DFT results

r2SCAN+rVV10 gives atomic H adsorbed on amorphous SiO2 with 4.1 F per nm² (coverage 0.69 per nm²) (remark: not checked against measurements; distant slab atoms move, so it may depend on the cell's size; one small patch, and a learned potential made the glass; the surface is metastable, as it has a lower form; a bond of the surface opens) a ΔE_ads (negative means binding) of -0.25 eV and a ΔE_ads relative to ½ H₂(g) of 2.09 eV.
r2SCAN+rVV10 predicts that BuNH2 adsorbed on bare W(110) (non-dissociative adsorption, θ = 0.88 nm⁻²) (remark: this method missed its lab check) has a ΔE_ads (negative means binding) of -1.78 eV.